DFT results

HSE06@PBE predicts that substitutional sodium on the potassium site (16-fold site) in K3LiGe4 (space group Pnma, orthorhombic) (substitution level 1/12) has a calculated largest spacing between adjacent energy levels near the Fermi level of 1.516 eV and a calculated energy separation between the highest filled and lowest empty states of 1.516 eV.